{"formula": "Co substituting for Cu at the coincidence interface of Al-terminated θ-CuAl2(001) with N-terminated WC-type TaN(0001)", "case": "one solute atom per 1.08 nm², matched at 3:15 surface cells, rotated by 15°, TaN strained by 0.1% and -3.7%", "xc": "PBEsol", "remark": "not checked against measurements; an idealized interface, with no sites tried inside the TaN", "E_seg,min (from a substitutional site in bulk CuAl2, negative if bound) [eV]": 0.21}
{"formula": "Mo replacing Al at the Σ5 (310) symmetric tilt boundary about [001] in the θ phase CuAl2", "case": "A = 0.91 nm² per solute", "xc": "RPBE", "remark": "not checked against measurements", "E_seg,min (from a substitutional site in bulk CuAl2, negative if bound) [eV]": -0.50}
{"formula": "Ag substituting for Al at the coincidence interface of Al-terminated θ-CuAl2(001) with two sheets of graphene", "case": "solute replacing Al at its most compressed site, area per solute 1.08 nm², 3:20 surface unit-cell matching, misorientation 15°, graphene ε = 3.5% / -0.4%", "xc": "r2SCAN+rVV10", "remark": "not checked against measurements; an idealized interface, with no sites tried inside the graphene", "segregation energy from substitutional solution in the CuAl2 bulk (negative when the solute is bound) [eV]": 0.02}